DFT results

Task: estimate the r²SCAN+rVV10 result for the reaction BuNH2 → C4H10N* + H* (by C-H scission; BuNH2 = butylamine) on Cu (111), bare (0.88 nm² cell).
Answer: partial charge of the reacting Cu atom at the transition state from Bader analysis 0.06 e, partial charge of the reacting C atom at the transition state from Bader analysis 0.60 e and partial charge of the reacting H atom at the transition state from Bader analysis -0.30 e

Task: estimate the HSE06-D3(BJ)//r²SCAN+rVV10 result for the reaction SiH2(g) + Cl* → SiH2Cl* (insertion in a surface bond) at a surface Si atom that is rebonded to a step on stepped Si(001)-2x1:Cl surface, SB steps, rebonded edge structure (4.73 nm² cell) (remark: not checked against measurements; a higher saddle may lie on the way).
Answer: surface reaction barrier from the adsorbed reactant, E_act 1.29 eV

Q: What does r2SCAN give for an O atom (bonded to 2 Ga and 1 Zn; 2.45 Å from the defect) at an O vacancy holding one H (charge +1; as H on metal; the missing O was bonded to 2 Ga and 2 Zn; nearest metals Zn at 1.7 Å, Ga at 1.7 Å, Ga at 2.3 Å, Zn at 2.6 Å and Zn at 3.6 Å) in amorphous InGaZnO4 (remark: not checked against measurements; a learned potential made the glass; without the cell's charged background, about 0.2 eV higher per unit of positive charge; with the core hole its sign may differ)?
A: The initial-state O 1s core-level binding energy shift relative to the O average in the defect-free film is 0.14 eV and the change in the atom's initial-state O 1s binding energy on introducing the defect is 0.23 eV.

Task: estimate the ωB97M-V/SMD//B3LYP-D4 result for the second transition state in the aqueous cleavage of the Si-F bond of Si(SiH3)3-F (a cluster model of silicon after a halogen's etch) by H3PO4 (3 further explicit waters, etchant at 1 mol/L, associative path; at this point: Si-F breaks and H transfer).
Answer: Wiberg bond order (WBO) of the silicon–fluorine bond to the leaving group 0.18, partial charge on the central Si from IAO population analysis 0.46 e and intrinsic atomic orbital (IAO) charge of the departing fluorine -0.63 e

Task: estimate the r2SCAN result for an O atom (neighbours Ga at 1.85 Å (which has 4 O), Ga at 1.98 Å (5 O), Ga at 2.02 Å (4 O); 2.79 Å from the defect) at an O vacancy holding one H (charge 0; as H on metal; the missing O was bonded to 3 Ga; nearest metals Ga at 1.8 Å, Ga at 2.0 Å, Ga at 2.1 Å, Ga at 3.2 Å and Ga at 3.4 Å) in amorphous Ga2O3 (remark: a learned potential made the glass; this form is never the stable one in HSE06).
Answer: s-channel spin population in the atom's projector augmented-wave sphere 0.011 electrons and p spin population ρp inside the atom's PAW sphere 0.135 electrons

Q: What does HSE06 (partly with r²SCAN force constants) + T-matrix and Boltzmann transport give for Mn_i in 4H-carborundum (No. 186) (4H polytype, charge +1, no free-carrier scattering, 1e20 defects/cm³) (remark: the same calculation in r2SCAN missed its lab check on dopants that give free carriers; the defect's scattering is probably a little low)?
A: The κ_lat perpendicular to c at 300 K is 246 W/m-K and the lattice thermal conductivity along the c axis at 300 K is 212 W/m-K.

Task: estimate the ωB97X-D3(BJ) result for gaseous PtOBr⁺ (triplet, cation of: bromooxoplatinum).
Answer: zero-point vibrational energy (ZPVE) 0.084 eV

Q: What does r2SCAN give for the bcc W(110) / 28.2 O atoms per nm² / bcc W(110) junction (listed from the bottom up, close-packed rows parallel) (remark: this method missed its lab check; an idealized interface; a small or negative work is unsure; a lower structure may exist)?
A: The work of separation at the weakest cut is 0.09 J/m^2.

Task: estimate the RPBE on r²SCAN geometries result for Ni on Si's site in MoSi2 (I4/mmm) (remark: not checked against measurements; may not be converged with the cell's size).
Answer: solution energy of Ni relative to bulk Ni and bulk Si 1.42 eV

Task: estimate the harmonic transition-state theory on optB88-vdW//rev-vdW-DF2 result for the reaction cyclo[CCCH2CH2CHCHCHCH2]* → cyclo[CCCH2CH2CCHCHCH2]* + H* on Rh(211) (remark: the same calculation in rev-vdW-DF2 missed its lab check on barriers).
Answer: log10 k_fwd (s⁻¹) at 200 °C 4.7, log10 k_fwd (s⁻¹) at 300 °C 6.1, log10 k_fwd (s⁻¹) at 400 °C 7.2 and log₁₀(k_−1/s⁻¹), reverse step, per site with θ = 1 for each reacting adsorbate, T = 300 °C 8.0

Q: What does rev-vdW-DF2 give for CH3-covered Al/Rh-terminated RhAl(110) (1.01 nm² cell) (remark: not checked against measurements; the surface itself rearranges; a forced packing, past saturation; may be far too high, as forms that rebuild the surface were set aside)?
A: The coverage-averaged adsorption energy at 12.9/nm², per adsorbate, negative when stable is -1.00 eV.

Q: What does rev-vdW-DF2 give for the RuCl(CO)* → Ru(CO)* + Cl* step on ruthenium/silicon-terminated CsCl-type RuSi(110) (remark: this method missed its lab check)?
A: The forward activation barrier from the adsorbed reactant is 0.89 eV.